Calculated properties

formula & space group & functional & result \\
\hline
monoclinic Os2Se5 & C2/m & PBEsol & shear modulus (Hill average) 25.19 GPa; Young's modulus (Hill average) 63.60 GPa; Poisson's ratio (Hill average) 0.262; longitudinal speed of sound in a polycrystal 3.115 km/s; transverse speed of sound in a polycrystal 1.768 km/s; elastic Debye temperature 206.3 K \\
monoclinic Sn3Ge3SeS3Te2 & Cm & PBEsol & shear modulus (Hill average) 21.84 GPa; Young's modulus (Hill average) 55.16 GPa; highest zone-centre vibration of the computed cell 218.6 cm⁻¹; energy of mixing from Sn3Ge3Se4Te2 and Sn3Ge3S4Te2 in the Cm structure -0.177 meV/atom; Poisson's ratio (Hill average) 0.263; longitudinal speed of sound in a polycrystal 3.457 km/s \\
tetragonal SrCuZnGa2 & I-4m2 & PET-OMAD-S (machine-learned potential) & shear modulus (Hill average) 27.03 GPa; Young's modulus (Hill average) 70.52 GPa; elastic constant C11 121.5 GPa; elastic constant C12 13.16 GPa; elastic constant C13 44.17 GPa; elastic constant C33 95.21 GPa \\
trigonal Mn2Al2Ge & P-3m1 & MACE-MPA-0 (machine-learned potential) & shear modulus (Hill average) 54.24 GPa; Young's modulus (Hill average) 138.0 GPa; elastic constant C11 175.4 GPa; elastic constant C12 95.63 GPa; elastic constant C13 37.31 GPa; elastic constant C33 216.9 GPa \\